crystal & symmetry & functional & result \\
\hline
Au3CuI4 & R-3m & PET-OMat-S (machine-learned potential) & volume per atom 26.4 A^3/atom \\
ordered In0.5Sc0.5N & R3m & PET-OMat-S (machine-learned potential) & Hill shear modulus 47.63 GPa; Young's modulus (Voigt–Reuss–Hill average) 127.0 GPa; elastic stiffness constant C11 212.6 GPa; elastic stiffness constant C12 97.25 GPa; elastic stiffness constant C13 77.92 GPa; elastic stiffness constant C33 213.3 GPa \\
V3Fe2Ir & Pmma & DFT (PBE) & volume per atom 12.5 A^3/atom \\
ordered KCl0.5I0.5 & P4/mmm & MACE-MPA-0 (machine-learned potential) & formation enthalpy -1.79 eV per atom \\